| Crystal | Symmetry | Functional | Result |
|---|---|---|---|
| Ti5Ta2Al2 | C2/m | r2SCAN | average Bader volume of Ti 13.3 Å3; average Bader volume of Ta 24.0 Å3; average Bader volume of Al 19.4 Å3 |
| C10H12O4 | P21 | r2SCAN+rVV10 | average Bader volume of C 7.3 Å3; average Bader volume of H 6.5 Å3; average Bader volume of O 16.9 Å3 |
| BaHfH6 | P2/c | r2SCAN | average Bader volume of Ba 24.4 Å3; average Bader volume of Hf 12.8 Å3; average Bader volume of H 8.8 Å3 |
| LiCu2O3 | Pmmn | r2SCAN | average Bader volume of Li 3.0 Å3; average Bader volume of Cu 9.3 Å3; average Bader volume of O 12.1 Å3 |
| BaHfTe3 | Pnma | r2SCAN+rVV10 | average Bader volume of Ba 27.8 Å3; average Bader volume of Hf 15.2 Å3; average Bader volume of Te 41.1 Å3 |
| La8Co3Rh2 | C2/m | r2SCAN | average Bader volume of La 29.3 Å3; average Bader volume of Co 25.9 Å3; average Bader volume of Rh 32.9 Å3 |
| LaTe2O5Br | I4/mmm | r2SCAN+rVV10 | average Bader volume of La 16.7 Å3; average Bader volume of Te 16.1 Å3; average Bader volume of Br 30.9 Å3; average Bader volume of O 11.5 Å3 |
| ZrCoGe3 | Cmmm | r2SCAN | average Bader volume of Zr 15.1 Å3; average Bader volume of Co 13.4 Å3; average Bader volume of Ge 17.9 Å3 |
| K3Bi2ScTe6 | C2/m | r2SCAN+rVV10 | average Bader volume of K 22.6 Å3; average Bader volume of Bi 26.4 Å3; average Bader volume of Sc 12.2 Å3; average Bader volume of Te 47.8 Å3 |
| TaVNiIr | Pmmm | r2SCAN | average Bader volume of Ta 13.3 Å3; average Bader volume of V 9.9 Å3; average Bader volume of Ni 12.6 Å3; average Bader volume of Ir 19.7 Å3 |
| ZrFe10Si2 | Immm | r2SCAN | average Bader volume of Zr 13.8 Å3; average Bader volume of Fe 12.0 Å3; average Bader volume of Si 14.4 Å3 |
| MgCoSb | P4/nmm | r2SCAN | average Bader volume of Mg 6.3 Å3; average Bader volume of Co 15.6 Å3; average Bader volume of Sb 32.6 Å3 |
| MgRhPt6 | P4/mmm | r2SCAN | average Bader volume of Mg 4.9 Å3; average Bader volume of Rh 13.4 Å3; average Bader volume of Pt 17.1 Å3 |
| Rb2NaAsBr6 | P21/c | r2SCAN+rVV10 | average Bader volume of Rb 29.0 Å3; average Bader volume of Na 9.3 Å3; average Bader volume of As 15.6 Å3; average Bader volume of Br 39.3 Å3 |
| Bi5CuS8 | F-43m | r2SCAN+rVV10 | average Bader volume of Bi 23.0 Å3; average Bader volume of Cu 16.1 Å3; average Bader volume of S 29.7 Å3 |
| Hf3Zr3PtBi2 | P-62m | r2SCAN | average Bader volume of Hf 18.0 Å3; average Bader volume of Zr 18.5 Å3; average Bader volume of Pt 28.2 Å3; average Bader volume of Bi 31.8 Å3 |
| C14H15FeNO2 | P21 | r2SCAN+rVV10 | average Bader volume of N 15.6 Å3; average Bader volume of H 6.1 Å3; average Bader volume of Fe 10.2 Å3; average Bader volume of C 9.7 Å3; average Bader volume of O 14.4 Å3 |
| MnFe | P4/mmm | r2SCAN | average Bader volume of Mn 12.4 Å3; average Bader volume of Fe 13.0 Å3 |
| SrZrP2 | R3m | r2SCAN | average Bader volume of Sr 19.4 Å3; average Bader volume of Zr 13.9 Å3; average Bader volume of P 30.2 Å3 |
| Ni4IrGa5 | P4/mmm | r2SCAN | average Bader volume of Ni 12.1 Å3; average Bader volume of Ir 17.8 Å3; average Bader volume of Ga 11.4 Å3 |
| MoCr2Si6 | C222 | r2SCAN | average Bader volume of Mo 13.9 Å3; average Bader volume of Cr 10.1 Å3; average Bader volume of Si 12.6 Å3 |
| Sc6Fe2Co | Immm | r2SCAN | average Bader volume of Sc 14.6 Å3; average Bader volume of Fe 26.8 Å3; average Bader volume of Co 32.9 Å3 |
| CdMnCr4Se8 | F-43m | r2SCAN | average Bader volume of Cd 21.3 Å3; average Bader volume of Mn 15.7 Å3; average Bader volume of Cr 10.9 Å3; average Bader volume of Se 28.6 Å3 |
| Pb6HgCl12 | R-3 | r2SCAN+rVV10 | average Bader volume of Pb 24.7 Å3; average Bader volume of Hg 43.2 Å3; average Bader volume of Cl 31.9 Å3 |